First-principles data

Hf on Al's site next to Mg on Al's site in θ-Al2O3 [C2/m] (charge +1, spin 1/2, on the Al site with 6 O at a mean 1.93 Å and the Al site with 6 O at a mean 1.93 Å, about C1 symmetry, nucleus: O with 2 Al at 1.73 Å and 1 Mg at 1.97 Å, 2.9 Å from the atom with the most spin) was studied in PBEsol on HSE06 geometries (remark: HSE06, which gave the structure, may spread the hole too far), where its isotropic ¹⁷O hyperfine coupling a equals -2.56 MHz, its axial ¹⁷O hyperfine coupling b (A∥ = a + 2b) equals -8.02 MHz, its quadrupole coupling eQVzz/h of ¹⁷O equals 2.40 MHz and its net spin on the atom (in its Voronoi cell) equals 0.051 electrons.